First-principles data

We ran DFT-PBEsol on a Ni dopant on a Cr site in AgCrTiS<sub>4</sub> in P2/m (1 in every 4 substituted) and found that its substitution energy is 1.28 eV. We ran DFT-r2SCAN on a Ti dopant on a Cr site in TaCrB<sub>4</sub> in P6/mmm (1 in every 4 substituted) (remark: doubtful) and found that its substitution energy is -1.99 eV. We ran DFT-r2SCAN on a P dopant on a Ge site in GeSi<sub>7</sub> in C2/m (1 in every 6 substituted) (remark: doubtful) and found that its substitution energy is 0.35 eV. When a Ga dopant on a Cu site (site 1 of 2) in Ba<sub>2</sub>Cu<sub>3</sub>O<sub>4</sub>Br<sub>2</sub> in Fmmm (1 in every 9 substituted) is calculated with SOGGA (remark: doubtful: it includes the strain energy of another functional's geometry), the substitution energy is -2.50 eV. When an Al dopant on a Sc site in delafossite ScCuO<sub>2</sub> in R-3m (1 in every 7 substituted) is calculated with DFT-r2SCAN, the substitution energy is 1.77 eV. When an Ag dopant on a Pd site (site 2 of 4) in Pd<sub>9</sub>Au<sub>2</sub>Zn in P4/mmm (1 in every 36 substituted) is calculated with DFT-HSE06 (remark: doubtful: it includes the strain energy of another functional's geometry), the substitution energy is -0.17 eV. We ran DFT-r2SCAN on a Pb dopant on an Au site (site 2 of 2) in TlAu<sub>3</sub>O<sub>6</sub> in C2/m (1 in every 9 substituted) (remark: doubtful: it includes the strain energy of another functional's geometry) and found that its substitution energy is -0.88 eV. We ran DFT-HSE06 on Cu substituting for Au in Au2In3Sb in P-4m2 (1 in 8) and found that its substitution energy is 0.47 eV. When a Be dopant on an Al site (next to 2 N) in Ga<sub>3</sub>Al<sub>2</sub>N<sub>2</sub>As<sub>3</sub> in Cm (1 in every 8 substituted) is calculated with DFT-r2SCAN (remark: doubtful: it includes the strain energy of another functional's geometry), the substitution energy is 1.20 eV. When Nb substituting for Zr (site 2 of 2) in Zr3Ni4Bi2Sb2 in Fmm2 (1 in 9) is calculated with PET-OMat-S (machine-learned potential), the substitution energy is 1.48 eV. We ran DFT (LDA) on a La dopant on a Nb site in ferroelectric LiNbO<sub>3</sub> (1 in every 8 substituted) (remark: doubtful: it includes the strain energy of another functional's geometry) and found that its substitution energy is 4.94 eV. When a P dopant on a C site (site 3 of 3) in Hf<sub>3</sub>Zr<sub>2</sub>C<sub>3</sub>N<sub>2</sub> in Cm (1 in every 9 substituted) is calculated with SOGGA, the substitution energy is 0.83 eV. When a Cu dopant on a Ca site in Ca<sub>4</sub>Al<sub>6</sub>O<sub>13</sub> in I-43m (1 in every 8 substituted) is calculated with DFT-r2SCAN, the substitution energy is 6.75 eV. When a Ge dopant on a Sb site (4-fold site) in Sr<sub>2</sub>Ir<sub>4</sub>InSb<sub>3</sub> in C222 (1 in every 9 substituted) is calculated with DFT-PBEsol, the substitution energy is 0.14 eV. When a Ga dopant on a Nb site (site 3 of 3) in BaNb<sub>7</sub>O<sub>9</sub> in P4/mmm (1 in every 14 substituted) is calculated with r2SCAN+D3(BJ), the substitution energy is 2.36 eV. We ran DFT-HSE06 on a N dopant on a Se site in Zr<sub>3</sub>Zn<sub>4</sub>Se in I4/mcm (1 in every 4 substituted) and found that its substitution energy is 0.60 eV. We ran MS0 on a Mg dopant on a Na site in NaGaO<sub>2</sub> in I-42d (1 in every 8 substituted) (remark: doubtful: it includes the strain energy of another functional's geometry) and found that its substitution energy is 0.56 eV. We ran DFT-r2SCAN on a Pd dopant on a Ru site in RuAl<sub>2</sub> in I4/mmm (1 in every 16 substituted) and found that its substitution energy is 0.80 eV. When a Ge dopant on an As site in Tl<sub>2</sub>BiAsTe<sub>4</sub> in P2/m (1 in every 4 substituted) is calculated with MACE-MPA-0 (machine-learned potential), the substitution energy is -0.24 eV. When a P dopant on a Se site (next to 2 Cd and 2 Hg) in Cd<sub>2</sub>HgSe<sub>2</sub>Te in Cm (1 in every 12 substituted) is calculated with PET-OMat-S (machine-learned potential), the substitution energy is 1.23 eV. When Ir substituting for Nb (7-fold site) in Nb5Te4 in I4/m (1 in 15) is calculated with DFT-PBEsol, the substitution energy is 1.16 eV. When a W dopant on a Ta site in ScGe<sub>2</sub>TaO<sub>8</sub> in I-4 (1 in every 4 substituted) is calculated with DFT-PBEsol, the substitution energy is 3.80 eV. We ran MACE-MPA-0 (machine-learned potential) on a Ge dopant on a Si site in τ4-FeAl<sub>3</sub>Si<sub>2</sub> in Pbcn (1 in every 8 substituted) and found that its substitution energy is 0.18 eV. When Cl substituting for Se (site 2 of 3) in Cd2Zn4S3Se3 in Pm (1 in 6) is calculated with DFT-HSE06 (remark: doubtful: it includes the strain energy of another functional's geometry), the substitution energy is 1.30 eV.